conversion of HF and Si(SiH3)4 to SiF(SiH3)3 and SiH4 in an aqueous medium, purely implicit solvation in pure water, undissociated molecules at 1 M
functional: DLPNO-CCSD(T)/CBS//B3LYP-D4 plus ωB97M-V/SMD solvation
remark: checked against only a few measurements; the continuum hydrates HF too weakly
Gibbs free energy change for the reaction at 25 °C: -69.8 kJ/mol

IGZO in P2/m, #10, fluorine–aluminum defect pair (F_i–Al_Ga), Ga and Zn ordered in rows, charge 0, spin 1/2, about C1 symmetry, nucleus: In with 6 O at 2.14 to 2.25 Å, 4.94 Å from the atom with the most spin
functional: hybrid DFT (HSE06)
net spin within the atom's Voronoi cell: 0.000 electrons

isolated neutral Mg–Rh atom pair, lowest-energy spin-unrestricted solution found
functional: scalar-relativistic r²SCAN
net number of unpaired spins at a separation of 0.2 Å: 3
net number of unpaired spins at a separation of 0.25 Å: 3
net number of unpaired spins at a separation of 0.3 Å: 3
net number of unpaired spins at a separation of 0.35 Å: 3
net number of unpaired spins at a separation of 0.4 Å: 1
net number of unpaired spins at a separation of 0.45 Å: 1

bare Mo(110), reaction MoO2(acac)2 → MoO(acac)2* + O* (MoO2(acac)2 = bis(acetylacetonato)dioxomolybdenum) at a full inhibitor layer of acetic acid (bound by AcOH → C2H3O* + O* + ½ H2; 3.9 per nm²), 1.54 nm² cell
functional: r²SCAN+rVV10
remark: not checked against measurements; other bonds change too
reaction energy to the adsorbed products, relative to the separated reactants: -3.43 eV

acetic acid adsorbed on dried amorphous SiO2, with strained, exposed Si and 1.4 free OH per nm², coverage 0.69 per nm², reacted: split into C2H3O2 (on Si) and H (on O), 1 O-H bond opened
functional: HSE06-D3//r²SCAN+rVV10
remark: the same calculation in r2SCAN+rVV10 missed its lab check; one small patch, and a learned potential made the glass; the surface is metastable, as it has a lower form; other products may be lower
reactive adsorption energy relative to the gas-phase molecule (negative = exothermic): -2.33 eV

gaseous MoCl5(SMe2), name: pentachloro(dimethyl sulfide)molybdenum
functional: ωB97M-V without VV10//ωB97X-D3(BJ)
dipole moment: 5.33 D

bare W(110), dicarbonyl(methylcyclopentadienyl)(nitrosyl)molybdenum adsorbed on a full inhibitor layer of (dimethylamino)trimethylsilane (bound by SiMe3(NMe2) → SiC5H14N* + ½ H2; 2.0 per nm²), less one molecule per cell,, 1.48 nm² cell
functional: rev-vdW-DF2//r²SCAN+rVV10
remark: not checked against measurements
adsorption energy of the intact molecule, negative when bound: -5.53 eV

amorphous indium-gallium oxide (1:1 In:Ga), Ga atom (bonded to 4 O; 2.63 Å from the defect) at an O vacancy holding one H (charge -1; as H on metal; the missing O was bonded to 3 In; nearest metals In at 1.7 Å, In at 1.9 Å, In at 2.4 Å, Ga at 3.4 Å and In at 3.4 Å)
functional: DFT (r2SCAN)
remark: such values missed their lab check; a learned potential made the glass; metals trap two of the electrons, and in HSE06 such forms are almost never as stable as charge +1
⁷¹Ga C_Q: -16.4 MHz
electric field gradient asymmetry parameter: 0.56

gallium nitride in P63mc, #186, Zr_Ga at the PSF on the (11-20) plane, fault vector 1/2[1-101], defect charge q = +1
functional: PBEsol on r²SCAN geometries
remark: not checked against measurements
ΔE_seg (site adjacent to the fault plane, nearest position, negative = segregation favored): -0.118 eV

non-crystalline In2O3, O atom (bonded to 3 In; 3.10 Å from the defect) (the higher in shift of 2 such) at an O vacancy holding one H (charge +1; as H on metal; the missing O was bonded to 3 In; nearest metals In at 2.1 Å, In at 2.3 Å, In at 3.1 Å, In at 3.7 Å and In at 3.9 Å)
functional: DFT (r2SCAN)
remark: not checked against measurements; a learned potential made the glass; includes a lasting rearrangement of the glass; without the cell's charged background, about 0.2 eV higher per unit of positive charge; with the core hole its sign may differ
initial-state ΔBE(O 1s) vs. the O mean in the defect-free film: -0.08 eV
O 1s binding energy shift in the initial-state approximation, relative to the same atom without the defect: 0.02 eV

the aqueous cleavage of the Si-N bond of SiH(OH)2-NHSiH3 (a cluster model of silicon nitride) by water, 3 further explicit waters, in pure water, direct path with no adduct
functional: ωB97M-V/C-PCM//B3LYP-D4
remark: this method missed its lab check; the change with temperature is unreliable; ωB97M-V's Si-N barriers are far below those from measured etch rates
base-10 logarithm of the per-bond Eyring rate (s⁻¹) in neat water at 80 °C: -1.6
base-10 logarithm of the per-bond Eyring rate (s⁻¹) in neat water at 160 °C: -0.3

vapor-phase elimination of atomic F from SnF4(NH3) to give SnF3(NH3)
functional: B2GP-PLYP-D3(BJ)//ωB97X-D3(BJ)
remark: not checked against measurements
BDE at 0 K: 4.75 eV

O3 on Si0.5Ge0.5(100) where every dimer has OH on its Si atom and H on its Ge atom, these alternating sides along the row, coverage 0.82 per nm², reacted: split into 3 × O (on Si), 2 O-O bonds opened
functional: rev-vdW-DF2//r²SCAN+rVV10
remark: not checked against measurements; one random arrangement of the alloy; other products may be lower
reactive adsorption energy relative to the gas-phase molecule (negative = exothermic): -11.62 eV

gas-phase reaction BMe2(OiPr) → BMe2(OH) + propene
functional: transition-state theory on r²SCAN-D4//PBE0-D3(BJ)
remark: not checked against measurements
lg(k∞/s⁻¹) at T = 200 °C: -11.7
lg(k∞/s⁻¹) at T = 300 °C: -7.2
lg(k∞/s⁻¹) at T = 400 °C: -4.0

gas-phase reaction [Mo(OEt)4]2 → 2 Mo(OEt)4
functional: a collision-limit estimate on r²SCAN-D4//PBE0-D3(BJ)
remark: not checked against measurements; a ground state's spin is unsure
log10(k∞,max/s⁻¹) at 200 °C: 1.5
log10(k∞,max/s⁻¹) at 300 °C: 5.0
log10(k∞,max/s⁻¹) at 400 °C: 7.5

anatase-phase TiO2 in which 1 Sc and 1 Sb replace Ti atoms in a cell of 8 formula units, lowest-energy configuration found, zero stress
functional: DFT (PBEsol)
remark: the same calculation in r2SCAN+rVV10 missed its lab check; these methods wrongly put other TiO2 phases below rutile
energy difference ΔE relative to the rutile structure: -15.5 meV per formula unit

sublimation 1/2 La2(C4H14NSi2)6(s) → LaC12H42N3Si6(g) (C4H14NSi2 has SMILES C[SiH](C)[N-][SiH](C)C), 2 formula units per primitive cell of the P-1 molecular crystal
functional: r²SCAN-D4//rev-vdW-DF2
remark: the same calculation in rev-vdW-DF2 missed its lab check on differences between like compounds
E_sub (no ZPE or thermal corrections): 159.4 kJ/mol
molar sublimation enthalpy Δ_subH_m(298 K): 152.5 kJ/mol

1L WSe2 covered by amorphous Al2O3, O atom (bonded to 3 Al at 1.76 to 1.87 Å; 1.2 Å into the amorphous Al2O3 from the interface) in a stack
functional: HSE06 ΔSCF on HSE06+D3(BJ) geometries
remark: atoms' shifts narrowly missed their lab check; one small model of the interface
O 1s binding energy shift relative to the average inside the amorphous Al2O3: 0.09 eV

interstitial H in amorphous In-Ga oxide (In:Ga = 1:2), mean over O sites bonded to 1 In + 3 Ga
functional: DFT (r2SCAN)
remark: a learned potential made the glass; not checked against measurements
energy referenced to the average over O sites, charge +1: 0.23 eV

Si(100)-(2×1):F with F–Si–Si–F dimers, surface Si atom (bonded to F and 3 Si; 1.5 Å below the surface's top heavy atom; one of 8 alike)
functional: PBEsol ΔSCF on r²SCAN+rVV10 geometries
Si 2p3/2 BE (vs. E_vac, one-point calibration to experiment): 106.62 eV
XPS chemical shift of Si 2p3/2 from the substrate component: 0.99 eV

the gas-phase dissociation AlF(OH)⁺ → AlF + OH⁺
functional: ωB97M-V//ωB97X-D3(BJ)
remark: not checked against measurements
dissociation energy at 0 K: 8.23 eV

clean RuAl(110), C atom (bonded to 3 H and Si; one of 6 alike) of intact adsorbed SiMe3(NHSiMe3), at a coverage of 1.00/nm²
functional: r²SCAN ΔSCF on r²SCAN+rVV10 geometries
remark: not checked against measurements; at best metastable, as a reacted form is lower
initial-state part of the C 1s shift (relative to C bonded to 3 H and Si in gaseous SiMe3(NHSiMe3), after adding the adsorbate-free surface's work function): 1.05 eV

loss of one I atom from adsorbed TaI2 to the surface, forming TaI* and I*, on Al-terminated Al3Ta(110)
functional: harmonic transition-state theory on optB88-vdW//rev-vdW-DF2
remark: the same calculation in rev-vdW-DF2 missed its lab check on barriers
log10 of the rate constant of the forward reaction in s⁻¹ at 200 °C: 5.3
log10 of the rate constant of the forward reaction in s⁻¹ at 300 °C: 6.5
log10 of the rate constant of the forward reaction in s⁻¹ at 400 °C: 7.3
log10 of the reverse rate coefficient in s⁻¹ per surface site at 300 °C, for unit coverages of the reacting species: 10.9

P42/nmc ZrO2 containing 6.25 cation% La, 3.12 cation% Ce and compensating vacancies on 1.56% of O sites, zero stress, one Zr29La2CeO63 special quasirandom structure (SQS)
functional: DFT (PBEsol)
remark: the same calculation in r2SCAN+rVV10 missed its lab check
ΔE vs. Pca2_1: -6.5 meV per formula unit

[Co(NH3)5(H2O)]³⁺(aq) + NH3(aq) ⇌ [Co(NH3)6]³⁺(aq) + H2O
functional: r²SCAN-D4/SMD//B3LYP-D4 with 12 explicit outer waters
remark: the same calculation in ωB97M-V/SMD missed its lab check; the method's mean absolute error on like measurements is 1.9 log units
log K for binding at 25 °C: 5.8

SrAg5 in P6/mmm, r2SCAN structure
functional: LAK + Boltzmann transport with a constant relaxation time
remark: the same calculation in r2SCAN missed its lab check on Hall coefficients for a constant mean free path
normal Hall coefficient at 295 K (low field along a, negative for n-type conduction): -0.479 ×10⁻¹⁰ m³/C
low-field ordinary R_H (295 K, H ∥ c): -1.94 ×10⁻¹⁰ m³/C
ordinary R_H at 295 K (low-field limit, directional average, negative if electron-like): -0.965 ×10⁻¹⁰ m³/C

Co at the symmetric (11-22)[1-100] tilt GB in Ru (hcp), taking the place of ruthenium atoms, 1.06 solute atoms per square nanometre
functional: DFT (r2SCAN)
minimum Co-Ru distance: 2.48 angstrom
net Bader charge of the Co solute atom: 0.20 e
dilation normal to the GB plane relative to the clean GB: -0.02 angstrom

monoclinic (P21/c) ZrO2 with Y on 6.25% of the cation sites, Si on 3.12% of the cation sites and compensating vacancies on 1.56% of the O sites, stress-free, one quasi-random Zr29Y2SiO63 cell
functional: DFT-LDA
remark: not checked against measurements
theoretical band-gap energy (counting any defect levels): 3.68 eV

electron-attachment-induced cleavage of vapor-phase IrOF into neutral IrO and the atomic fluorine anion
functional: r²SCAN-D4//ωB97X-D3(BJ)
remark: not checked against measurements; a ground state's spin is unsure
thermochemical threshold at 0 K: 2.14 eV

gaseous MoCl4(OEt)⁺, singlet, cation of: tetrachloro(ethoxo)molybdenum
functional: ωB97X-D3(BJ)
remark: the ion is at best metastable
ZPE correction: 2.108 eV

bare Cu(100) substrate, ordered monolayer of the phosphonic acid C10H6F17O3P (R-PO(OH)2 → RPO3* + H2, R = 1H,1H,2H,2H-perfluorodecyl), molecules packed at 2.63 per nm², 1 to a cell
functional: BEEF-vdW on rev-vdW-DF2 geometries
remark: this kind of calculation missed its lab check; such changes were mostly too negative
ΔΦ: 1.77 eV

electron-induced dipolar dissociation of gaseous CoClBr into Br⁻ and CoCl⁺
functional: CCSD(T)//ωB97X-D3(BJ)
remark: not checked against measurements
thermochemical threshold at 0 K: 9.12 eV